Calculated properties

[GGA-PBEsol] HfZrAg2Cu2Al2 in P-4m2: calculated band gap = 0.0 eV
[HSE] BaCF in #12: calculated band gap = 4.6 eV
[optB88-vdW] BaSrSc₂S₆ in #8: calculated band gap = 1.8 eV
[HSE] LaTeF in #187: calculated band gap = 1.4 eV